DFT results

Compound	Symmetry	System	Theory	Remark	Result
CrB-type TaB	-	substitutional Ag impurity at the Ta site, 1-in-14 replacement	r2SCAN	-	lattice constant a 3.299 Å; lattice constant b 8.720 Å; lattice constant c 3.144 Å; mean distance from the doped site to its 7 nearest neighbours 2.504 Å; change in volume per atom 0.434 %
ordered In0.2Al0.8P0.2As0.8	R3m, #160	substitutional Se impurity at the As site (site 3 of 4), 1-in-16 replacement	PET-OMat-S (machine-learned potential)	-	substitution energy -0.18 eV
RuCo2Ni2Al5	P4mm, #99	-	HSE06	-	density of states within about 0.2 eV of the Fermi level 0.279 states/eV per atom; spin polarisation near the Fermi level -8.88 %; largest spin moment on one atom 1.250 μB
TaOCl2Br	C2/m, #12	substitutional Te impurity at the Cl site (2-fold site), 1-in-12 replacement	r²SCAN+D3(BJ)	-	net spin moment of the cell 1 μB; largest spin moment on one atom 0.611 μB
Al6P5As	C2, #5	-	HSE06	-	mean distance from Al to its 4 nearest neighbours 2.386 Å
AgAl5	P4/mmm, #123	neutral Al vacancy (site 3 of 3), 24-atom supercell, Al-rich conditions	PET-OMAD-S (machine-learned potential)	-	defect formation energy 0.69 eV
In5PAs4	Imm2	(100) surface, 8.5 Å film	mBEEF	-	calculated smallest direct gap 1.236 eV
Sr8BiSb5	I-4, #82	neutral O interstitial defect, supercell size: 28 atoms	HSE06	-	density of states within about 0.4 eV of the Fermi level 0.467 states/eV per atom
(11-20) Ta2MoCrN4 surface	P-6m2, #187	5.7 Å slab	r²SCAN+rVV10	-	density of states within about 0.2 eV of the Fermi level 0.340 states/eV per atom; spin polarisation near the Fermi level 22.08 %
CoCu5Al	R3m	(11-20) surface, 3.8 Å film	PBEsol	-	net moment 0.25 μB per atom
(11-20) InAlBP3 surface	P3m1, #156	9.3 Å slab	HSE06	-	calculated smallest direct gap 1.401 eV
(110) SnTe3 surface	P4/mmm, #123	12.6 Å slab	r²SCAN+rVV10	doubtful: it includes the strain energy of another functional's geometry	surface energy 0.28 J/m²